PbGe2Se3 (Cmcm) by DFT-LDA (remark: doubtful: it includes the strain energy of another functional's geometry) → ΔH_mix relative to PbSe (P63/mmc) and GeSe (P63/mmc) 25.33 meV per atom